First-principles data

[DFT-r2SCAN] AgCu8 (P-31m): formation energy = 0.1 eV/atom
[MS-B86bl] HfPtO4 (Cmmm): electron effective mass = 0.38 m_e